Computed values

## GeO$_{2}$/Ge(001) interface, O vacancy (charge 0; 2.6 Å into the amorphous GeO2 from the interface; nearest its centre are Ge at 1.5 Å, Ge at 1.6 Å and O at 2.5 Å) in a stack
PBEsol on HSE06 geometries results
remark: atoms' shifts narrowly missed their lab check; one small model of the interface
initial-state Ge 2p binding-energy shift caused by the defect (one atom 3.7 Å from the defect's centre, the lower in value of 2 sorts there): -0.01 eV
initial-state Ge 2p binding-energy shift caused by the defect (one atom 3.7 Å from the defect's centre, the higher in value of 2 sorts there): 0.15 eV
initial-state Ge 2p binding-energy shift caused by the defect (one atom 4.0 Å from the defect's centre): 0.04 eV

## SiO$_{2}$/relaxed Si$_{0.25}$Ge$_{0.75}$(001), Ge dangling bond (backed by two Si and one Ge) (charge -1; 0.7 Å into the Si0.25Ge0.75 from the interface; nearest its centre are Ge at 0.0 Å, Si at 2.4 Å and Si at 2.5 Å) in a stack
PBEsol on HSE06 geometries results
remark: atoms' shifts narrowly missed their lab check; one small model of the interface; the alloy is an ordered stand-in
initial-state Ge 2p binding-energy shift caused by the defect (one atom 0.0 Å from the defect's centre): -1.11 eV
initial-state Si 2p binding-energy shift caused by the defect (one atom 2.4 Å from the defect's centre): -0.66 eV
initial-state Si 2p binding-energy shift caused by the defect (one atom 2.5 Å from the defect's centre): -0.51 eV
initial-state Ge 2p binding-energy shift caused by the defect (one atom 2.5 Å from the defect's centre): -0.49 eV
initial-state O 1s binding-energy shift caused by the defect (one atom 3.1 Å from the defect's centre): -0.36 eV
initial-state O 1s binding-energy shift caused by the defect (one atom 3.4 Å from the defect's centre, the lower in value of 2 sorts there): -0.57 eV